First-principles data

| Crystal | System | Method | Remark | Core-level Ru 3d5/2 binding energy (from the Fermi level, calibrated to one measured line) [eV] | Core-level Ru 3d5/2 binding-energy shift (relative to the substrate's own line) [eV] | Initial-state part of the Ru 3d5/2 shift (relative to the substrate's own line) [eV] | Final-state (screening) part of the Ru 3d5/2 shift (relative to the substrate's own line) [eV] |
|---|---|---|---|---|---|---|---|
| Ru(0001), with a quarter layer of O in hcp hollows (2×2) | surface Ru atom (bonded to 9 Ru, and to P of the adsorbate; 1.2 Å below the adsorbate-free surface's top heavy atom; one of 2 alike) beside reacted PCl3 (split into ClP (on O and Ru) and 2 × Cl (on Ru)), coverage 0.99 per nm² | r2SCAN ΔSCF on r2SCAN+rVV10 geometries | its lab check passed, but had no case like this; other products may be lower | 279.76 | -0.23 | -0.28 | 0.05 |